Simulation summary

Compound, Space group, Case, Theory, Remark, Result
Ga2O3 (amorphous), -, "Ga atom (bonded to 4 O at 1.83 to 1.91 Å) (the lower in coupling of 2 such), undefected host, quenched structure no. 5", LAK on r2SCAN geometries, such values missed their lab check; a learned potential made the glass, ⁷¹Ga quadrupolar coupling constant C_Q -28.3 MHz
"second transition state in the aqueous cleavage of the Ge-Ge bond of GeH-Ge at a corner of a ten-atom cage cut from germanium and capped with H, as on a (111) face (a cluster model of germanium) by F⁻", -, "3 further explicit waters, etchant at 1 mol/L, direct path with no adduct; at this point: Ge-O forms and H transfer", B3LYP-D4/C-PCM, -, Ge–Ge distance to the leaving group 4.409 Å; magnitude of the imaginary wavenumber 1473 cm⁻¹; germanium–oxygen separation along the forming bond 2.129 Å; angle of the bond being formed to the leaving-group bond 40 °
bare monoclinic-phase HfO2(-111), -, "reaction SiH3(NSi2H6) → SiH3* + NSi2H6* (dissociative adsorption), 1.31 nm² surface cell", r2SCAN+rVV10, so low a frequency is only rough, lower bound on the imaginary frequency of the transition state 152 cm⁻¹
hydroxylated wurtzite ZnO(0001) (5.6 bridging OH/nm²), -, "surface Zn atom (bonded to 4 O; 1.3 Å below the adsorbate-free surface's top heavy atom; one of 3 alike) beside intact adsorbed SiH2I2, adsorbed at a surface density of 0.92 × 10¹⁴ per cm²", r2SCAN ΔSCF on r2SCAN+rVV10 geometries, "its lab check passed, but had no case like this; the slab has an unscreened polarization field; the slab's own field lowers the top's lines by roughly 0.2 eV against the substrate's; at best metastable, as a reacted form is lower; a bond of the surface opens", Zn 2p3/2 binding energy shift relative to the substrate peak 0.58 eV; initial-state contribution to the Zn 2p3/2 core-level shift relative to the substrate peak 0.38 eV
cubic ruthenium monosilicide, Pm-3m, "(001)[100] shear loading, all other σij = 0", PBEsol, past the first instability in r2SCAN, τ_true at shear strain γ = 14% 14.5 GPa; τ_true at shear strain γ = 17.5% 18.2 GPa; τ_true at shear strain γ = 21% 21.3 GPa; τ_true at shear strain γ = 24.5% 23.8 GPa; τ_true at shear strain γ = 28% 25.5 GPa; τ_true at shear strain γ = 31.5% 26.0 GPa
reaction Cu(hfac)(vtms)* → Cu(hfac)* + vtms* on Al-terminated θ-CuAl2(001) precovered with 1.6 hfac per nm², -, "1.83 nm² cell, hfac: hexafluoroacetylacetonate, vtms: vinyltrimethylsilane, SiC5H12", r2SCAN+rVV10//rev-vdW-DF2, "the same calculation in rev-vdW-DF2 missed its lab check on clean surfaces' barriers; the surface itself rearranges; the layer rearranges into a higher form than its reference, and a lower one may exist; it binds differently on the clean surface; the clean surface's value is doubtful; further bonds break past the saddle", "coverage-induced shift of the transition-state energy from its clean-surface value, both relative to the gas phase 0.75 eV"
tetragonal strontium titanate, -, "Ti-site Cr, overall spin moment 0 μB when the defect charge is +2, 1 μB when it is +1", r2SCAN, "the same atoms are lower as another defect; depends on the cell's size; may include a distortion of the host itself; from an extrapolated curve; such barriers missed their lab check, and real ones can be far lower", classical barrier for electron capture at charge state +2 (configuration-coordinate diagram) 0.30 eV
bimolecular gas-phase insertion step SiHCl + SiHCl3 → SiH2ClSiCl3, -, -, ωB97X-D3(BJ), -, "Si–H distance in the product (broken bond) 3.15 Å; Mayer's bond order for the ruptured silicon-hydrogen bond in the reaction product 0.00; Si-Si distance (new bond in the product) 2.32 Å; Si-Si Mayer bond order (new bond in the product) 0.91; new Si–H bond length in the product 1.48 Å; Si-H Mayer BO (bond formed, product) 0.94"
reaction Ti(N(CH3)2)Cl* → Ti(N(CH3)2)* + Cl* on Si/Ti-terminated Ti5Si3(0001), -, -, optB88-vdW//rev-vdW-DF2, the same calculation in rev-vdW-DF2 missed its lab check; the program warned about an electronic state, transition-state energy relative to the adsorbed reactant 0.41 eV
pristine Cu(111), -, "Mo atom (in Cl3Mo; bonded to 3 Cl, and to 4 Cu of the surface) of the adsorbed product of the step MoCl4* → MoCl3* + Cl* (earlier: MoCl5 dissociates at its bond to Cl), adsorbed at a surface density of 1.14 × 10¹⁴ per cm²", r2SCAN ΔSCF on r2SCAN+rVV10 geometries, "its lab check passed, but had no case like this; its calibration, in a metal, may not carry over; the product may have lower forms; about the mean of a spin-split line; less sure for a transition metal in a compound", "binding energy of the Mo 3d5/2 photoemission line (zero at the Fermi level, calibrated using one measured line) 227.89 eV"
a-InGaZnO (In:Ga:Zn = 3:1:2), -, "O atom (bonded to 1 In and 2 Zn; 1.46 Å from the defect) at interstitial H (charge -1; as a hydroxyl; nearest metals Ga at 2.3 Å, Zn at 2.5 Å, In at 2.6 Å, In at 2.8 Å and Zn at 2.8 Å)", r2SCAN, "such values missed their lab check; a learned potential made the glass; it may ionize in a larger cell; metals trap two of the electrons, and in HSE06 such forms are almost never as stable as charge +1", nuclear quadrupole coupling constant C_Q of ¹⁷O 2.82 MHz; electric field gradient asymmetry parameter 0.78
a-SiO2 surface with 4.1 Si-CH3 moieties per nm², -, "one impact of a neutral 25 eV Xe atom, incidence along the normal, b = 1.28 Å to H at height 1.7 Å above the top and b = 1.40 Å to C at height 0.8 Å above the top, aimed 0.1 Å from the highest Si atom, slab at 0 K", PBEsol on r2SCAN geometries, "not checked against measurements; one trajectory, not a mean; a learned potential made the glass; too near zero to tell its sign", lasting change in total energy on going from the undisturbed target and free incident particle to the relaxed target plus any departed particles at rest -0.03 eV
gas-phase dissociative ionization e⁻ + MgCp(vinyl) → MgCp + C2H3⁺ + 2 e⁻, -, -, r2SCAN-D4//ωB97X-D3(BJ), not checked against measurements, thermochemical threshold at 0 K 11.55 eV
a-InGaZnO (In:Ga:Zn = 1:3:6), -, "O atom (neighbours Ga at 1.84 Å (which has 4 O), Zn at 1.87 Å (4 O), Ga at 1.95 Å (3 O); 3.39 Å from the defect) at an O vacancy holding one H (charge -1; as H on metal; the missing O was bonded to 1 Ga and 3 Zn; nearest metals Zn at 1.9 Å, Zn at 2.0 Å, Ga at 2.1 Å, Zn at 2.7 Å and Ga at 2.8 Å)", HSE06 ΔSCF on r2SCAN geometries, "not checked against measurements; a learned potential made the glass; metals trap two of the electrons, and in HSE06 such forms are almost never as stable as charge +1; without the cell's charged background, about 0.2 eV higher per unit of positive charge", O 1s binding energy relative to the average for oxygen in the defect-free film -0.12 eV
TiCl4⁻ formation by DEA to TiCl4(py) with loss of pyridine in the gas phase, -, py: pyridine, r2SCAN-D4//ωB97X-D3(BJ), not checked against measurements, thermochemical threshold at 0 K -1.80 eV
free-standing puckered SnS ML with Si at one Sn site, -, -, HSE06, -, q at EF = E_VBM + Eg/2 0.00 e; highest thermodynamically stable charge state 2 e; most negative stable charge state 0.00 e